Computed values

Formula	System	Method	Theoretical smallest direct gap [eV]	expt.
zinc-blende aluminum arsenide	uniaxial strain ε = -1.5% along [111]	GW (G0W0@PBE)	2.904	unstrained AlAs (zincblende, F-43m): smallest direct gap 3.1 eV (low temperature)